Crystal, Case, Method, Remark, Mixing energy relative to isostructural MgSn₅O₆ and MgGe₅O₆ sheets [meV/atom]
MgSnGe4O6, sheet, MACE-MPA-0 (machine-learned potential), doubtful: the cell and its end members may not have kept one structure, -0.644